Calculated properties

With PBEsol, we obtain for YScInN₃ in Cm a lattice constant a of 14.44 Å, a lattice constant b of 3.315 Å, a lattice constant c of 6.560 Å, a density of 6.330 g/cm³, a mean distance to the nearest neighbour of 2.279 Å and a β of the conventional cell of 103.8 °.

Calculations on GaAs (gallium arsenide) in P6₃/mmc with r²SCAN yield a density of states within about 0.2 eV of the Fermi level of 0.381 states/eV per atom and a mean Fermi velocity of 8.290 10⁵ m/s.